DFT results

At the r2SCAN meta-GGA level, a Si dangling bond bonded to two Si atoms and one Ge atom near the SiO$_{2}$/strained Si$_{0.5}$Ge$_{0.5}$(001) interface, Si$_{0.5}$Ge$_{0.5}$ at the in-plane lattice constant of Si (0.8 Å into the Si0.5Ge0.5 from interface 2, total charge 0, reaction: Si-H + H2O → Si-OH + H2) (remark: one path at one site in one model; not checked against measurements) shows a forward barrier of 1.21 eV, a reverse barrier of 1.38 eV and a reaction energy (final less initial state) of -0.17 eV. According to r2SCAN+rVV10, silicon dangling bond with two Si neighbors and one O neighbor, near the interface between Si(001) and HfO$_{2}$ (0.4 Å into the Si from interface 1, the upper (001) face of Si against HfO2, total charge 0, reaction: Si-H + H′2 → Si-H′ + HH′) (remark: one path at one site in one model; the same calculation in HSE06 missed its lab check) has a forward barrier of 2.05 eV. At the r2SCAN+rVV10 level, a Si dangling bond (backed by three Si, a model of the Pb1 centre) near the interface of SiO$_{2}$/Si(001) (model 2) (1.1 Å into the Si from interface 2, total charge 0, reaction: Si• + HF → Si-F + H) (remark: one path at one site in one model; the released atom ends up bonded, not free; an end point may not be fully relaxed; not checked against measurements) shows a forward barrier of 1.29 eV. According to LC-ωPBE, a Si dangling bond bonded to two Si atoms and one Ge atom near the SiO$_{2}$/strained Si$_{0.75}$Ge$_{0.25}$(110) interface, Si$_{0.75}$Ge$_{0.25}$ at the in-plane lattice constant of Si (0.8 Å into the Si0.75Ge0.25 from interface 2, total charge 0, reaction: Si• + HF → Si-F + H) (remark: one path at one site in one model; the released atom ends up bonded, not free; not checked against measurements) has a forward barrier of 1.63 eV, a reverse barrier of 1.47 eV and a reaction energy (final less initial state) of 0.16 eV.